First-principles data

formula & system & functional & remark & reaction energy per molecule relative to the uncoated surface and gas-phase molecules (negative = favorable) [eV] & surface work function prior to functionalisation [eV] \\
\hline
(100) face of bare copper & ordered monolayer of the phosphonic acid C12H27O3P (R-PO(OH)2 → RPO3H* + ½ H2, R = dodecyl), coverage 3.94 molecules nm⁻², 1 per surface cell & BEEF-vdW on rev-vdW-DF2 geometries & not checked against measurements & -1.88 & 4.77 \\